Simulation summary

At the dielectric-dependent range-separated hybrid r2SCAN level, Au atom occupying the N lattice site of a freestanding h-BN single layer (remark: the conduction band edge is a weakly bound state; such values missed their lab check) shows a transition level ε(2+/+) measured down from the CBM of 7.48 eV, a transition level ε(+/0) measured down from the CBM of 4.87 eV and a transition level ε(0/−) measured down from the CBM of 1.30 eV.